DFT results

When the complex formed by F at the O position and the H interstitial in HfZrO4 [No. 7] (O site, CN = 1 Hf + 2 Zr, ⟨d⟩ = 2.11 Å, M = 0 μB (q = +2) and 1 μB (q = +1)) is calculated with HSE06 (remark: one charge is never the lowest (negative U); the pair isn't bound at some charges; the host also self-traps holes; such values missed their lab check), the PL FWHM (0 K, hole capture, initial charge +1) is 0.56 eV. When an In atom (bonded to 5 O at 2.04 to 2.26 Å) in amorphous InGaZnO4 generated with a cooling rate of 3 K/ps (pristine, quenched model 6) is calculated with r²SCAN (remark: such values missed their lab check, which had only other elements; a learned potential made the glass), the ¹¹⁵In quadrupole coupling C_Q (eQV_zz/h) is 102 MHz and the quadrupolar asymmetry parameter ηQ is 0.84. We ran r²SCAN on an O atom (bonded to 3 Ga; 3.56 Å from the defect) at interstitial H (charge +1; as a hydroxyl; nearest metals Ga at 2.4 Å, Ga at 2.4 Å, Ga at 2.6 Å, Ga at 2.7 Å and Ga at 3.4 Å) in amorphous Ga2O3 (remark: not checked against measurements; a learned potential made the glass; without the cell's charged background, about 0.2 eV higher per unit of positive charge; with the core hole its sign may differ) and found that its initial-state O 1s core-level binding energy shift relative to the O average in the defect-free film is -0.44 eV and its change in the atom's initial-state O 1s binding energy on introducing the defect is 0.29 eV. When the complex formed by Cu at the Zn position and N at the O position in ZnO (charge +3, spin 1/2, about Cs symmetry, nucleus: N with 1 O at 1.25 Å and 1 Cu at 1.88 Å, part of the defect and with the most spin) is calculated with HSE06 (remark: may be spin-contaminated), the ¹⁴N isotropic hyperfine coupling constant is 16.9 MHz, the dipolar hyperfine coupling T of ¹⁴N (A∥ = A_iso + 2T) is -32.0 MHz, the ¹⁴N NQCC is -2.64 MHz, the electric field gradient asymmetry parameter is 0.59, the ∫(ρ↑ − ρ↓) dV over the atom's Voronoi cell is 1.063 electrons and the s-orbital spin population in the atom's PAW sphere is 0.020 electrons. When an ordered monolayer of the phosphonic acid C2H7O3P (R-PO(OH)2 → RPO3H* + H*, R = ethyl, H* on a surface anion) on uncovered (110) surface of TiO2 with the rutile structure (3.49 molecules per square nanometre, with 2 in the computational cell) is calculated with rev-vdW-DF2 (remark: not checked against measurements; sensitive to the slab's thickness; protons moved, so the layer isn't quite the equation's product), the reaction energy per molecule relative to the uncoated surface and gas-phase molecules (negative = favorable) is -2.44 eV and the area-normalised energy of reaction between the uncoated substrate and the vapour (negative when exothermic) is -8.5 eV/nm². We ran r²SCAN on cleavage on the (10-11) plane of Bi [No. 166] (A7 crystal structure, cut where the interlayer distance is 2.01 Å) (remark: not checked against measurements) and found that its rigid W_sep (both faces together, unrelaxed) is 1.224 J/m2, its critical cleavage stress σc for rigid separation is 6.81 GPa, its separation δ at maximum traction is 0.8 Å and its ideal work of separation per severed bond (no relaxation) is 0.50 eV. When an H atom (neighbours In at 1.81 Å (which has 5 O); nearest O at 2.69 and 2.72 Å) at an O vacancy with one H 2.1 Å away (charge -1; as H on metal; the missing O was bonded to 3 In; the metals nearest to the vacant site are In at 1.8 Å, In at 2.1 Å, In at 2.5 Å, In at 3.7 Å and In at 3.7 Å) in amorphous 3:1:2 indium-gallium-zinc oxide is calculated with LAK on r²SCAN geometries (remark: such values missed their lab check, which had only other elements; a learned potential made the glass; the structure isn't a minimum in HSE06; it may ionize in a larger cell; metals trap two of the electrons, and in HSE06 such forms are almost never as stable as charge +1), the NQCC C_Q for ²H is 0.045 MHz and the quadrupolar asymmetry parameter ηQ is 0.24. We ran HSE06 on Ge on Al's site in InAl3As4 [P-43m] (an ordered alloy) (remark: this method missed its lab check) and found that its E(+/0) - E_VBM is 1.69 eV, its E_CBM - E(+/0) is 0.46 eV, its E(0/-) - E_VBM is 2.00 eV and its E_CBM - E(0/-) is 0.15 eV. When an ordered monolayer of the carboxylic acid C13H23F3O2 (R-COOH → RCOO* + ½ H2, R = 12,12,12-trifluorododecyl) on adsorbate-free Ir(111) surface (3.93 molecules per square nanometre, with 1 in the computational cell) is calculated with r²SCAN+rVV10 on rev-vdW-DF2 geometries (remark: not checked against measurements), the φ (uncoated substrate) is 5.63 eV. When an ordered monolayer of the aminosilane C8H21NSi (O-H* + R-SiMe2(NMe2) → O-SiMe2R* + HNMe2, R = butyl) on hydroxylated rutile SnO2(110), with 4.7 terminal OH and 4.7 bridging OH per nm² (3.11 molecules per nm², 2 per cell) is calculated with rev-vdW-DF2 (remark: this kind of calculation missed its lab check; sensitive to the slab's thickness), the coating thickness t (highest atom of the surface before coating to highest atom of the monolayer, H ignored) is 6.2 Å. When a recoiling Se atom in WSe2 (2H, PKA with 3 W neighbours, 150 atoms, T = 0 K, r2SCAN+rVV10 lattice, ≈3° from one bond vector, heading into that neighbour, 3° from the closest bond vector, θc = 46°, passing 0.1 Å from the W atom 2.5 Å ahead) is calculated with r²SCAN molecular dynamics (remark: not checked against measurements), the stored energy E_stored of the relaxed displacement damage from a primary knock-on atom of 35.7 eV is 9.05 eV. When the conversion of surface-bound HCOOH to surface-bound CHOH and one O adatom on Ru(0001) with acac preadsorbed at an areal density of 2.5 nm⁻² (1.59 nm² cell, acac: acetylacetonate) is calculated with r²SCAN+rVV10//rev-vdW-DF2 (remark: the same calculation in rev-vdW-DF2 missed its lab check on clean surfaces' barriers; any barrier to entering the layer is left out), the apparent activation energy relative to the gas-phase reactant is 0.03 eV.